Computed values

InP (space group F-43m), slip by 1/6[11-2] on (111), in the glide set, with 10×10²⁰ free holes per cm³
functional: DFT-r2SCAN
slip vector magnitude: 2.412 Å